{"formula": "gas-phase reaction AlMe2(vinyl) → AlHMe2 + C2H2", "xc": "transition-state theory on r2SCAN-D4//PBE0-D3(BJ)", "remark": "not checked against measurements; the saddle lies below the separated products", "log10(k∞/s⁻¹) at 200 °C": -7.5, "log10(k∞/s⁻¹) at 300 °C": -3.8, "log10(k∞/s⁻¹) at 400 °C": -1.3}
{"formula": "monoclinic HfO2", "sg": "P21/c", "case": "F on O's site next to interstitial H, charge +1, spin 1/2, on the O site with 3 Hf at a mean 2.08 Å, about C1 symmetry, nucleus: Hf with 7 O at 2.06 to 2.25 Å, 3.2 Å from the atom with the most spin", "xc": "DD-PBE0 on HSE06 geometries", "remark": "this charge is never the stable one", "∫(ρ↑ − ρ↓) dV over the atom's Voronoi cell [electrons]": 0.155}